Simulation summary

The reaction Si-O + H2S → Si-SH + H-O of one molecule with one Si-O bond in amorphous SiOCN containing 11 atomic percent hydrogen (modeled as Si40O40N18C10H14) (attack on the Si of an SiO4 unit at one 1.63 Å bond chosen for a low saddle point, leaving O shared by 2 Si with a bridging angle of 144°) was studied in rev-vdW-DF2 on r²SCAN+rVV10 geometries (remark: the same calculation in r2SCAN+rVV10 missed its lab check on reaction energies; the glass is a bond-switching model), where its E(product) − E(empty glass) − E(free molecule) equals 0.11 eV. the reaction of HF with NbO(OH)2–ONbO(OH)2 (model compound for Nb2O5) that cleaves the Nb–O linkage in aqueous solution (pathway with the entering group first bound to the metal, at 1 M etchant with 3 more explicit waters) was studied in ωB97M-V/SMD//B3LYP-D4 (remark: this method missed its lab check; includes the metal's uptake of water; the metal may hold too few waters; forms with a further bridge, which can be much lower, were left out), where its electronic energy of the pre-reaction complex with respect to the separated reactants equals -98.0 kJ/mol, its electronic energy change from the isolated reactants to the first TS (niobium–fluorine bond formation and hydrogen transfer) equals -85.8 kJ/mol, its electronic energy change from separated reactants to the intermediate in which the metal has gained a ligand other than water and the bond is still intact equals -145.7 kJ/mol, its Eel(TS2, Nb–O cleavage) − Eel(separated reactants) equals -101.7 kJ/mol and its electronic energy of the product complex relative to the isolated reactants equals -110.7 kJ/mol. Within DFT-r2SCAN, an O atom (bonded to 1 In, 1 Ga and 2 Zn; 2.72 Å from the defect) at an O vacancy holding one H (charge -1; as H on metal; the missing O was bonded to 2 In and 1 Ga; nearest metals Ga at 1.6 Å, In at 1.6 Å, In at 2.8 Å, Ga at 3.2 Å and Zn at 3.5 Å) in amorphous phase of In-Ga-Zn-O with 2:1:2 cation stoichiometry (remark: such values missed their lab check; a learned potential made the glass; it may ionize in a larger cell; metals trap two of the electrons, and in HSE06 such forms are almost never as stable as charge +1) is found to have a C_Q(¹⁷O) of -1.83 MHz and an electric field gradient asymmetry parameter of 0.78. Within HISS, an O vacancy with added 2 F near the interface of amorphous HfO2 on monolayer MoS2 (1.1 Å into the amorphous HfO2 from interface 1) (remark: one site in one model; the defect moves or rebonds away from this site; a lower structure may be missing; not checked against measurements) is found to have a binding energy (positive if bound) relative to 2 free F atoms (Fermi level at the VBM of monolayer MoS2) of 5.31 eV, a binding energy (positive if bound) relative to 2 free F atoms (Fermi level at mid-gap of monolayer MoS2) of 7.45 eV and a binding energy (positive if bound) relative to 2 free F atoms (Fermi level at the CBM of monolayer MoS2) of 9.60 eV. Within PBEsol at r²SCAN's lattice, a nearest-neighbor F_i–F_i pair in wurtzite GaN (charge -1, Cs symmetry, local vibrational mode: the highest of 4 found about its light atoms, in a phonon gap) (remark: its lab check passed, but had no case like this) is found to have a mode frequency (harmonic) of 465 cm⁻¹. Within RPBE ΔSCF on r²SCAN+rVV10 geometries, a surface Ru atom (bonded to 6 Al and 4 Ru, and to Ru of the adsorbate; 0.1 Å above the adsorbate-free surface's top heavy atom; Ru-Al 2.56 to 2.66 Å, Ru-Ru 2.97 to 3.07 Å, Ru-adsorbate Ru 2.35 Å) beside intact adsorbed (benzene)(1,3-cyclohexadiene)ruthenium on pristine RuAl(110) (adsorbed at a surface density of 1.00 × 10¹⁴ per cm²) (remark: its lab check passed, but had no case like this; partly dissociated, with a bond stretched by over 18%; at best metastable, as a reacted form is lower) is found to have a ΔBE(Ru 3d5/2) vs. the substrate peak of 0.38 eV. the reaction SiH4* → SiH3* + H* on Rh(211) precovered with 5.6 Cl per nm² (1.07 nm² cell) was studied in rev-vdW-DF2 (remark: not checked against measurements; an adsorbed state may be short-lived; only a state on top of the layer, and a chemisorbed one may have been missed; it may split as it lands), where its reaction energy relative to isolated adsorbed species, without coadsorbate interactions equals -2.29 eV. Within DFT-r2SCAN, an In atom (bonded to 5 O and 1 H; to 6 O without the defect; 2.34 Å from the defect) at an O vacancy holding one H (charge +1; as H on metal; the missing O was bonded to 1 In and 3 Zn; nearest metals Zn at 1.8 Å, Zn at 2.0 Å, In at 2.4 Å, Zn at 2.5 Å and Zn at 3.0 Å) in a-InZnO (In:Zn = 1:3) (remark: not checked against measurements; a learned potential made the glass; without the cell's charged background, about 0.2 eV higher per unit of positive charge; with the core hole its sign may differ) is found to have an In 1s BE shift (initial state only) vs. mean In BE of the defect-free film of 0.41 eV and an In 1s binding energy shift in the initial-state approximation, relative to the same atom without the defect of 0.41 eV. Within r²SCAN-D4/SMD//B3LYP-D4, aqueous OH⁻-induced cleavage of Si-C in the low-k film cluster SiF3-CH=CH2 (as made or after a plasma) (3 additional explicit H₂O, etchant at 1 mol L⁻¹, associative reaction path) (remark: this method missed its lab check) is found to have a ΔGRC relative to isolated reactants (T = 25 °C) of 31.0 kJ/mol, a free-energy difference at 25 °C (first intermediate, an adduct, minus separated reactants) of -56.5 kJ/mol, a Gibbs energy at 25 °C of the second transition state, where the silicon–oxygen bond forms, referenced to infinitely separated reactants of -15.6 kJ/mol, a free energy of intermediate 2 (an adduct) with respect to the isolated reactants at 25 °C of -16.8 kJ/mol, a free energy of transition state 3 relative to the isolated reactants, Si-C rupture and H transfer, 25 °C of 54.9 kJ/mol and a Gibbs energy ΔG of the post-reactive complex relative to the reactants at infinite separation (25 °C) of -150.6 kJ/mol. anatase-type TiO2 with 4 substitutional Sb and 1 vacancy, all on the Ti sublattice, per 12-formula-unit cell (lowest-energy configuration found, relaxed to zero stress, space group P1, parent anatase axes with a ≤ b, single domain at 0 K and constant strain) was studied in DFT-PBEsol (remark: the same calculation in r2SCAN+rVV10 missed its lab check), where its effective k value along a over ±1 MV/cm equals 25.6, its dielectric polarisation induced along a by a 1 MV cm⁻¹ field in the lower-permittivity sense equals 2.16 μC/cm², its energy-storage density W at E = 1 MV/cm (E ∥ a, stiffer sense) equals 1.07 J/cm³, its induced polarization along the a axis at 1 MV/cm for the softer field polarity equals 2.20 μC/cm² and its stored energy density at 1 MV/cm along a (softer field polarity) equals 1.10 J/cm³. Within DFT-r2SCAN, a Zn atom (bonded to 4 O; 3.81 Å from the defect) at an O vacancy (charge 0; the missing O was bonded to 4 Zn; nearest metals Zn at 1.4 Å, Zn at 1.6 Å, Zn at 1.7 Å, Zn at 2.3 Å and Zn at 3.1 Å) in amorphous In-Zn oxide (In:Zn = 1:2) (remark: such values missed their lab check; a learned potential made the glass) is found to have a zinc-67 quadrupolar coupling C_Q of 12.5 MHz and an electric field gradient asymmetry parameter of 0.82. A Ru_Ga center in GaAlSb2 in P-4m2 (ordered alloy) was studied in r²SCAN+rVV10 with HSE06 band edges, where its most positive thermodynamically stable charge state equals 1 e and its lowest stable charge state q equals -1 e. Si-N bond cleavage in Si(NHSiH3)2(NH2)-NH2 (silicon nitride cluster model) by HO2⁻ in water, O-O bond of HO2⁻ retained (3 additional explicit H₂O, etchant at 1 mol L⁻¹, associative reaction path) was studied in ωB97M-V/SMD//B3LYP-D4 (remark: this method missed its lab check; in ωB97M-V/SMD it lies below a neighboring minimum, so is no barrier from that side), where its Gibbs free energy change from the isolated reactants to transition state 3 (silicon–nitrogen bond scission) at 25 °C equals 16.6 kJ/mol. gaseous Co(EtCp)I was studied in ωB97X-D3(BJ), where its electric dipole magnitude equals 3.87 D. Within TASK, interstitial O near the interface of SiO2 on 4H-SiC(1-100) (0.1 Å into the amorphous SiO2 from interface 2, bonded to 1 C + 2 Si at charge +2, bonded to 2 Si at charge -2) (remark: one site in one model; the same calculation in HSE06 missed its lab check) is found to have a disproportionation energy U_eff for 2 D^q → D^(q+1) + D^(q−1), q = +1 of 0.86 eV. Within DFT-PBEsol, the band of the antisymmetric C-H stretch of CH3 bonded to N (the lower in wavenumber of 2 such; 5 modes per cell) at the reacting site after the step La-O-H* + Hf(NMe2)4 → La-O-Hf(NMe2)3* + HNMe2 (earlier: LaCp3 binds at O-H and loses Cp as CpH, then H2O replaces the grafted group's Cp with OH, releasing CpH (twice)) on (101)-oriented alpha-cristobalite SiO2 with 4.9 Q3 Si-OH surface sites per nm² (1.6 nm² supercell) (remark: not checked against measurements; another conformer than in r2SCAN+rVV10; other bonds also changed, which the equation doesn't show; the product may have lower forms; rough, from few k-points) is found to have an absolute IR intensity A per cell (E ∥ surface, both directions summed) of 200 km/mol. interstitial Ge in H-free amorphous SiOC at 9% C (charge 0 e, most stable site in each amorphous cell, cell-averaged) was studied in r²SCAN+rVV10 on r²SCAN geometries (remark: not checked against measurements; the glass is a bond-switching model), where its solution energy with bulk germanium as the reference state equals 1.42 eV and its E_sol vs. isolated Ge atom equals -2.64 eV. S-doped BP (F-43m, 3.12% of P sites substituted, 1.3×10²¹ cm⁻³) (periodic dopants in charge state q = 0, undoped lattice parameters from r2SCAN, w/o SOC) was studied in TASK on r²SCAN geometries (remark: not checked against measurements), where its Fermi energy EF above the conduction-band minimum (CBM) equals 0.304 eV. A surface Ti atom (bonded to 5 O, and to O of the adsorbate; 1.5 Å below the adsorbate-free surface's top heavy atom) beside the adsorbed product of the step O-H* + Ti(OEt)4 → O-Ti(OEt)3* + EtOH on hydroxylated anatase TiO2(001), with 4.7 terminal OH per nm² (coverage 0.78 per nm²) was studied in r²SCAN+rVV10 (remark: the real surface's full reconstruction is left out; the product may have lower forms), where its shortest Ti–O bond equals 1.81 angstrom, its maximum bond distance r_max(Ti–O) equals 2.07 angstrom and its length of the Ti-O bond to the adsorbed species equals 2.00 angstrom. Within PBE0-D3(BJ)//ωB97X-D3(BJ), the protonolysis reaction TiBr4(g) + PH3(g) → Ti(PH2)Br3(g) + HBr(g) (remark: the same calculation in ωB97M-V missed its lab check on transition metals' reaction enthalpies) is found to have a ΔH of reaction at 298 K of 113.9 kJ/mol. Within DFT-r2SCAN, the F-43m CdTe host with lithium incorporated at 3.12% of the cadmium lattice positions (4.5×10²⁰ cm⁻³) (without spin-orbit coupling, r2SCAN+rVV10 cell size and shape kept as before doping, periodically spaced neutral dopants) (remark: the same calculation in HSE06 missed its lab check) is found to have a theoretical shift in band-gap energy when the undoped host is given as many holes, balanced by a uniform negative background charge of 0.014 eV, a shift of the absorption edge to higher energy in the dopant-free host with the same number of holes in jellium of 0.261 eV, a hole optical mass in the jellium-doped pure host at equal carrier density of 0.617 m_0 and an unscreened plasma energy of the pristine host with as many holes and a uniform compensating background charge of 1.00 eV. A Ni_Zn center in MgZn3Se4 in P-43m (ordered alloy) was studied in DFT-r2SCAN, where its shortest Ni–Se bond length, q = +1 equals 2.37 angstrom, its Ni displacement from the ideal lattice site, charge state +1 equals 0.01 angstrom, its shortest Ni–Se bond length, q = 0 equals 2.41 angstrom, its Ni displacement from the ideal lattice site, charge state 0 equals 0.13 angstrom, its shortest Ni–Se bond length, q = -1 equals 2.41 angstrom and its Ni displacement from the ideal lattice site, charge state -1 equals 0.01 angstrom. Cleavage along the (01-12) plane of Sc in P6_3/mmc (cleaved between atomic layers spaced 1.29 Å apart) was studied in DFT-r2SCAN (remark: a lower, probably false magnetic state was set aside), where its energy per unit area to pull the two half-crystals rigidly apart by 0.15 Å equals 0.035 J/m2, its energy per unit area to pull the two half-crystals rigidly apart by 0.3 Å equals 0.125 J/m2, its energy per unit area to pull the two half-crystals rigidly apart by 0.45 Å equals 0.250 J/m2, its energy per unit area to pull the two half-crystals rigidly apart by 0.6 Å equals 0.398 J/m2, its energy per unit area to pull the two half-crystals rigidly apart by 0.8 Å equals 0.614 J/m2 and its energy per unit area to pull the two half-crystals rigidly apart by 1.01 Å equals 0.855 J/m2. Within TASK, oxygen interstitial near the heterointerface of an amorphous Al2O3 film on amorphous SiO2 (depth of 5.5 Å in amorphous Al2O3 from interface 2, 1 O neighbor(s) in charge state +2, 2 Al neighbor(s) in charge state -2) (remark: one site in one model; one charge is only metastable; the glass itself may hold the carrier; includes a wider rearrangement of the stack; not converged with the cell's size; an unsure charge correction; the same calculation in HSE06 missed its lab check) is found to have an ε(+2/+1) − E_VBM, a-Al2O3 of -0.26 eV. Within optB88-vdW//rev-vdW-DF2, TiI4* + Si* → TiI3* + SiI* on the Si/Ti-terminated Ti5Si3(0001) surface (remark: this method puts whole depositions too far uphill; the program warned about an electronic state) is found to have a reaction energy relative to isolated adsorbed species, without coadsorbate interactions of -0.76 eV. Within DFT-r2SCAN, Ag segregated to the Ir(111)/Ru(0001) coherent interface (A = 0.77 nm² per solute, coincidence lattice of 1:1 surface meshes, azimuthal rotation 0°, Ru strained by 0.5% and 0.5%) (remark: this method missed its lab check; an idealized interface, with no sites tried inside the Ru; the conductor would break within itself first) is found to have a Rice-Wang change in cleavage work per impurity atom (negative when embrittling), impurity left on the Ir side of the cleaved interface of -1.33 eV and a change in work of separation per unit area (solute on the Ir fracture surface) of -0.28 J/m2. Within PBEsol at r²SCAN's lattice, a nearest-neighbor H_i–Hf_Al pair in θ-Al2O3 (charge -2, Cs symmetry, local vibrational mode: the highest of 3) is found to have a harmonic wavenumber for a supercell of 100 lattice sites with single-k-point sampling of 1622 cm⁻¹. Within optB86b-vdW, a bilayer of GaSe-type GaInTe2 (Te-Ga-In-Te from the bottom) on GaSe-type GaInTe2 (Te-In-Ga-Te from the bottom) sliding from AbbA BccB to AbbA CaaC stacking (stacking sequence read from the bottom up, capital letters denote anions) (remark: not checked against measurements; sensitive to the choice of valence shells) is found to have a binding energy between the layers of 18.27 meV Å⁻², an energy barrier for interlayer sliding of 24.20 meV per unit cell, an E_barrier/A for interlayer sliding of 1.590 meV Å⁻² and a maximum shear stress along the interlayer sliding path of 330 MPa. Within PBE0-D3(BJ)//ωB97X-D3(BJ), the gas-phase protolysis Pt(MeCp)(CH3)3 + CH3CH2OH → Pt(CH3CH2O)(MeCp)(CH3)2 + CH4 (remark: the same calculation in ωB97M-V missed its lab check on activation energies) is found to have a Δ‡H at 298 K (singlet PES, referenced to separated reactants) of 162.1 kJ/mol. Within RPBE ΔSCF on r²SCAN+rVV10 geometries, a Ti atom (in Br3Ti; bonded to 3 Br, and to 3 Ni and Si of the surface) of reacted TiBr4 (split into Br3Ti (on Ni and Si) and Br (on Si)) on bare NiSi(010), in the setting Pnma, whose b is the shortest axis (coverage 0.89 per nm²) (remark: its lab check passed, but had no case like this; the thin slab distorts; the surface is metastable, as it has a lower form; its calibration, in a metal, may not carry over; other products may be lower; less sure for a transition metal in a compound) is found to have a Ti 2p3/2 binding energy (referenced to the Fermi level, calibrated to one measured line) of 454.77 eV. An O atom (bonded to 1 In and 2 Ga; 2.71 Å from the defect) at an O vacancy (charge +2; the missing O was bonded to 2 In, 1 Ga and 1 Zn; nearest metals In at 2.3 Å, In at 2.5 Å, Ga at 2.5 Å, Zn at 2.5 Å and In at 3.3 Å) in amorphous phase of In-Ga-Zn-O with 1:2:1 cation stoichiometry was studied in HSE06 on r²SCAN geometries (remark: such values missed their lab check; a learned potential made the glass), where its C_Q(¹⁷O) equals 6.00 MHz. One impact of a neutral 25 eV Xe atom on HfO2(-111) (monoclinic, fluorinated, 18.3 F/nm²) (0° off-normal, 0 K slab, initial line of flight 1.14 Å from F (1.0 Å above z = 0) and 1.30 Å from Hf (0.5 Å below), depth z positive into the slab from the outermost host atom) was studied in r²SCAN molecular dynamics (remark: the total energy wasn't well conserved; one trajectory, not a mean), where its increase in potential energy at t = 1.3 fs equals -0.02 eV, its increase in potential energy at t = 11.6 fs equals 0.05 eV, its increase in potential energy at t = 22.3 fs equals 0.77 eV, its increase in potential energy at t = 33.1 fs equals 3.10 eV, its increase in potential energy at t = 47.1 fs equals 6.79 eV and its increase in potential energy at t = 63.2 fs equals 11.05 eV.